Calculated properties

[r2SCAN] In2SSc2 [R-3m]: formation enthalpy = -1.05 eV per atom
[HSE12s] AuBiF4 [I41/amd]: calculated Eg (direct) = 3.989 eV, harmonic mean of the directional hole effective masses = 6.228 m_0, c11 = 103.0 GPa, c12 = 72.02 GPa, c13 = 62.71 GPa, c33 = 132.3 GPa
[PBEsol] AsNi5Si [P4/mmm], +1% axial strain in the [001] direction: near-Fermi-level density of states (DOS, window half-width ≈ 0.2 eV) = 0.534 states/eV per atom, strain energy = 0.260 meV atom⁻¹, tension-positive uniaxial stress = 0.881 GPa
[PBEsol] AgCl6Cs2Rh [P-3m1]: volume per atom = 28.6 Å^3/atom
[rVV10] Sb4Se3 [R-3m], +2% [1-100] uniaxial strain, lateral dimensions fixed: strain energy = 2.954 meV atom⁻¹, tension-positive uniaxial stress = 1.557 GPa
[PET-OMat-S (machine-learned potential)] Ga3HfTi2 [P-3m1] (remark: without LO-TO splitting): top zone-centre optical mode = 229 cm^-1
[PBEsol] IrSb [P63/mmc], +1.2% axial strain in the [1-100] direction (remark: without LO-TO splitting): top zone-centre optical mode = 182 cm^-1
[PET-MAD-S 1.6 (machine-learned potential)] AgAuHf8Ir2 [I4/mmm]: K0 = 131 GPa
[rigid-ion Morse (force field)] geikielite (MgO3Ti) [R-3], -3.6% [1-100] uniaxial strain, lateral dimensions fixed: strain energy = 14.90 meV atom⁻¹, tension-positive uniaxial stress = -13.00 GPa
[HISS] Cd3Pd2 [P-3m1] (remark: without LO-TO splitting): top zone-centre optical mode = 175 cm^-1
[PBEsol] CMgZr2 [R-3m] (remark: without LO-TO splitting): top zone-centre optical mode = 580 cm^-1
[PBEsol] antiperovskite Mn3NSn: calculated bandgap energy = 0.00 eV
[TM] CoFe2Ir6 [P-31m], ε_biax = +4.5% in the (0001) plane: calculated bandgap energy = 0.00 eV
[PBEsol] monoclinic BaBiO3 [C2/m] (remark: doubtful: the gap is so narrow that the bands may be crossed or inverted): calculated Eg (direct) = 0.923 eV
[PBEsol] BiIn2Pt4SbTi4 [I-4]: calculated Eg (direct) = 0.717 eV
[vdW-DF3-opt1] hcp Al [P63/mmc], +1.6% uniaxial strain along [0001], other dimensions held: minimum optical phonon frequency ω_min at the Γ point (imaginary modes negative) = 124.0 cm^-1
[HSE06+D3(BJ)] F2O6P2Zr [P-3m1], ε_biax = +1% in the (0001) plane: calculated bandgap energy = 5.97 eV
[SCAN] Cr3FeMo2 [R-3m], pressurized to 4 GPa: near-Fermi-level density of states (DOS, window half-width ≈ 0.2 eV) = 1.275 states/eV per atom
[PBEsol] H6Li2Pd [Fm-3m]: harmonic mean of the directional hole effective masses = 0.545 m_0, isotropic shear modulus μ (Hill approximation) = 26.51 GPa, isotropic Young's modulus in the Voigt–Reuss–Hill (VRH) scheme = 62.86 GPa, c11 = 61.90 GPa, c12 = 19.07 GPa
[r2SCAN] Rh2PdAuNi4Ge4 [I4mm], +0.8% biaxial strain in the (001) plane: near-Fermi-level density of states (DOS, window half-width ≈ 0.4 eV) = 0.313 states/eV per atom, strain energy = 1.401 meV atom⁻¹, mean in-plane stress (negative in compression) = 2.001 GPa
[HSE06] 4H-SZn, pressurized to 5 GPa: calculated bandgap energy = 3.62 eV; vs experiment: SZn (4H, P63mc) at ambient pressure: band gap = 3.85 eV
[PBEsol] AgAuInPd [I-4m2], ε_biax = -2.4% in the (100) plane: minimum optical phonon frequency ω_min at the Γ point (imaginary modes negative) = 98.67 cm^-1
[HSE06] Au4Ge2Zn [P4/mmm] (remark: doubtful: it includes the strain energy of another functional's geometry): formation enthalpy = 0.05 eV per atom
[r2SCAN] AuBaNaTe2 [P2/c]: volume per atom = 36.1 Å^3/atom